r²SCAN on r²SCAN+rVV10 geometries gives a surface Ru atom (bonded to 9 Ru, and to Cl of the adsorbate; 1.2 Å below the adsorbate-free surface's top heavy atom; one of 2 alike) beside intact adsorbed InCl3 on Ru(0001) with one hcp-bound O atom per four top-layer Ru atoms (2×2 periodicity) (coverage = 0.99/nm2) (remark: partly dissociated, with a bond stretched by over 18%; at best metastable, as a reacted form is lower) a net Bader charge of the ruthenium atom in the ground state of 0.15 e and a net Bader charge of the core-ionized ruthenium atom, core-hole charge included of -0.16 e.
r²SCAN on r²SCAN+rVV10 geometries predicts that a surface Ru atom (bonded to 6 Al and 4 Ru, and to 2 O of the adsorbate; 0.1 Å above the adsorbate-free surface's top heavy atom) beside reacted O3 (split into 3 × O (on Al and Ru)) on bare RuAl (110) substrate (coverage = 1.00/nm2) (remark: other products may be lower) has a net Bader charge of the ruthenium atom in the ground state of -0.73 e and a net Bader charge of the core-ionized ruthenium atom, core-hole charge included of -0.76 e.